DFT results

HSEsol gives tetragonal BeCd3Te4 (No. 121) a calculated lowest direct bandgap of 1.874 eV. r2SCAN0 gives RbAgS (P4/nmm) a calculated lowest direct bandgap of 2.668 eV. DD-PBE0 gives tetragonal CsSrCl3 a calculated lowest direct bandgap of 8.623 eV. DFT-HSE06 gives tetragonal ordered Mg0.5Cd0.5GeP2 (No. 82) (same cell size and shape as MgCdSi2P4) a calculated lowest direct bandgap of 1.980 eV. DFT-HSE06 gives orthorhombic ordered Ga0.25Sc0.5Al0.25N (No. 47) a calculated lowest direct bandgap of 1.961 eV, a reciprocal of the direction-averaged inverse hole effective mass of 0.333 m_e, a G_VRH of 167.6 GPa, an E_VRH of 404.0 GPa, a Poisson's ratio (Voigt–Reuss–Hill average) of 0.205 and a longitudinal sound velocity vl (polycrystalline) of 9.561 km s⁻¹. r2SCANh gives tetragonal BaSnN2 (No. 129) a calculated lowest direct bandgap of 1.054 eV. DFT-HSE06 predicts that MgCdZn2Se4 (I-42m) has a calculated lowest direct bandgap of 2.387 eV. M06-SX gives monoclinic ordered Cd0.5Zn0.5S0.25Te0.75 (No. 6) a calculated lowest direct bandgap of 0.911 eV. DFT-HSE06 gives monoclinic Li5CuO4 (No. 12) (-1.5% equibiaxial strain in (100)) a calculated lowest direct bandgap of 3.180 eV, an E_strained − E_unstrained of 2.350 meV atom⁻¹ and an average in-plane normal stress (+ tensile, − compressive) of -2.727 GPa. HISS+SOC gives monoclinic RbC2O2 (No. 12) a calculated lowest direct bandgap of 4.824 eV. CAM-B3LYP predicts that beta-BeO has a calculated lowest direct bandgap of 12.64 eV. Experimentally, BeO (P63mc) has a band gap of 10.5 eV (300 K, average over anisotropy). DFT-HSE06 gives trigonal TlGa4AlP6 (No. 156) a calculated lowest direct bandgap of 1.614 eV, a reciprocal of the direction-averaged inverse hole effective mass of 0.305 m_e, a G_VRH of 49.83 GPa, an E_VRH of 124.3 GPa, an elastic modulus C11 of 155.5 GPa and an elastic modulus C12 of 47.73 GPa.